Q: What does VASP (PBE) and PyCCE give for the negatively charged NV center in diamond with cap-site and back-site germanium, a strain of (+2%, +2%, −2%) and a ¹³C abundance of 0.57%?
A: The nuclear-spin quantum memories per color center is 0.178, the Ramsey dephasing time is 4.26 µs and the Hahn-echo decay time is 1.70 ms.

Task: estimate the VASP (HSE06) and PyCCE result for the singly negative NV centre in zinc-blende SiC with a lattice strain of (+0.8, +0.8, 0)% and a nuclear spin bath of 1.1% ¹³C and 4.7% ²⁹Si.
Answer: nuclear-spin quantum memories per color center 0.570, Ramsey dephasing time 2.10 µs and Hahn-echo decay time 1.42 ms